We ran PBE+U on SrNi3Pb4O12 (strontium nickel lead oxide) [R3] and found that its magnetic moment per atom is 0.30 μ_B/atom.